Calculated properties

With DFT (r2SCAN), we obtain for Cl2F4LuY in I4/mmm (remark: doubtful: the cell and its end members may not have kept one structure) an E_mix (ref. YLuF6 and YLuCl6, both Fm-3m) of -18.75 meV atom⁻¹.